Computed values

Q: What does HSE06 on r²SCAN+rVV10 geometries give for (Ca, O)-codoped Al0.67Sc0.33N in the layered hexagonal structure (buckling fixed at zero, 8.33% cation and 8.33% anion substitution, respectively) (0 GPa, Al28Sc16Ca4N44O4 quasirandom supercell, single configuration) (remark: not checked against measurements)?
A: The energy relative to the wurtzite phase is 97.7 meV per formula unit.

Task: estimate the RPBE on r²SCAN+rVV10 geometries result for one indium atom on an unsupported hexagonal BN monolayer with a 21.8° tilt boundary of five- and seven-membered rings, with B-B bonds (remark: the same calculation in r2SCAN+rVV10 missed its lab check).
Answer: binding energy (at its deepest site, against the free atom, positive if bound) 0.30 eV, energy relative to the free atom (at the transition state for passing through) 6.53 eV, energy relative to an adatom on the pristine sheet (at its deepest site) -0.40 eV and energy relative to an adatom on the pristine sheet (at the transition state for passing through) 6.43 eV

Task: estimate the r²SCAN + harmonic transition-state theory result for O-vacancy defect near the interface of an amorphous Al2O3 film on amorphous InGa3Zn2O8 (2.0 Å into the amorphous Al2O3 from interface 1, total charge +1, reaction: H in the O vacancy → the vacancy + H on a nearby anion) (remark: one path at one site in one model; the products have a lower arrangement; only H's modes are counted; no tunnelling; not checked against measurements).
Answer: kinetic isotope effect on the reverse rate, hydrogen over deuterium (at 125 °C) 3.8 and kinetic isotope effect on the reverse rate, hydrogen over deuterium (at 400 °C) 2.2

Q: What does RPBE-D3//r²SCAN+rVV10 give for C2H4 on the clean rutile SnO2(110) surface (not dissociated, surface concentration 0.78E14 cm-2) (remark: depends on the slab's thickness)?
A: The adsorption energy (negative if bound) is -1.21 eV.

Q: What does LAK + Boltzmann transport give for bcc Mo(110) with one surface Mo vacancy per cell (A = 112 Å² per surface cell) (remark: the same calculation in r2SCAN missed its lab check)?
A: The diffuseness 1 - p of electron scattering (share of drift momentum lost, 0 if specular) is 0.434, the added resistivity times thickness per surface of a thick film (averaged over current directions) is 4.72 μΩ cm nm, the added resistivity times thickness per surface of a thick film (current along [001]) is 5.39 μΩ cm nm, the added resistivity times thickness per surface of a thick film (current along [1-10]) is 4.06 μΩ cm nm, the diffuse-scattering cross-section per defect is 38.2 Å² and the rise in resistivity times thickness over the clean surface's, scaled to one defect per nm² is 4.16 μΩ cm nm.

Task: estimate the PBE0-D3(BJ)/SMD//B3LYP-D4 result for the reaction of the OH⁻ anion with Ge(OH)2F–SiH3 (model compound for SiGe) that cleaves the Ge–Si linkage in water (3 added explicit waters, c(etchant) = 1 mol/L, along the associative path) (remark: this method missed its lab check; the change with temperature is unreliable; ωB97M-V's barriers for Ge and SiGe are far above those from measured etch rates).
Answer: log10 of the Eyring rate per bond in s⁻¹ (80 °C, 1 mol/L of etchant) -3.0

Q: What does PBEsol on r²SCAN+rVV10 geometries give for a freestanding (001)-oriented nonpolar Pbcn Hf0.5Zr0.5O2 thin film with a thickness of 6 cation layers (indexed with a = 5.0 Å, b = 5.7 Å, c = 5.2 Å, alternating Hf/Zr layers, coverage of 1 H2O per 28 Å² surface cell on each side) (remark: the same calculation in r2SCAN+rVV10 missed its lab check)?
A: The surface energy (mean of both faces, relative to the crystal and free H2O at 0 K) is 0.62 J/m² and the energy change from the bare film (per H2O taken up, negative if favorable) is -1.716 eV.

Task: estimate the PBEsol ΔSCF on HSE06 geometries result for a Si atom (bonded to 4 O at 1.59 to 1.63 Å; 5.7 Å into the amorphous SiO2 from the interface) in a stack of SiO2/Ge(001) (remark: atoms' shifts narrowly missed their lab check; one small model of the interface; the frozen core made Si's shifts 12% too large in test molecules).
Answer: core-level Si 2p binding-energy shift (relative to the mean line inside the amorphous SiO2) -0.14 eV, initial-state part of the Si 2p shift (relative to the mean line inside the amorphous SiO2) -0.19 eV and final-state (screening) part of the Si 2p shift (relative to the mean line inside the amorphous SiO2) 0.05 eV

Task: estimate the transition-state theory on optB88-vdW//r²SCAN+rVV10 result for the reaction C3H7Cl2Si* + H2O → C3H8Cl2Si + OH* at a full inhibitor layer of trichloro(propyl)silane (bound by Si(nPr)Cl3 → SiC3H7Cl2* + Cl*; 2.0 per nm²) on bare Cu(111) (1.48 nm² cell, gas at 10 Pa) (remark: r2SCAN+rVV10 missed its lab check on layers' densities and losses; includes a rearrangement of the surface).
Answer: Arrhenius activation energy of the reaction from the adsorbed state (250 °C) 1.07 eV and log10 of the rate constant of the reaction from the adsorbed state in s⁻¹ (250 °C) 2.4

Task: estimate the r²SCAN+rVV10 result for ZnMe2 adsorbed on fluorinated α-Al2O3(0001), with 15.3 bridging F per nm² (not dissociated, surface concentration 0.73E14 cm-2).
Answer: deformation energy of the surface 0.00 eV, deformation energy of the adsorbate 0.00 eV, interaction energy of the deformed adsorbate and surface -0.30 eV and nonlocal dispersion term of the adsorption energy -0.21 eV

Task: estimate the ωB97M-V//ωB97X-D3(BJ) result for the reaction HfF2(NH3)⁺(g) → HfF(NH3)⁺(g) + F(g) (remark: not checked against measurements; spin-contaminated).
Answer: dissociation energy at 0 K 6.55 eV

Q: What does binary-encounter-Bethe (BEB) theory on Hartree-Fock orbitals with an ωB97M-V threshold give for gaseous WO2H(OiPr) (name: hydrido(isopropoxo)dioxotungsten) (remark: not checked against measurements; Hartree-Fock's electronic state may differ from DFT's)?
A: The total electron-impact ionization cross section at 100 eV is 15.1 Å², the total electron-impact ionization cross section at 200 eV is 12.7 Å², the total electron-impact ionization cross section at 500 eV is 7.79 Å² and the total electron-impact ionization cross section at 1000 eV is 4.81 Å².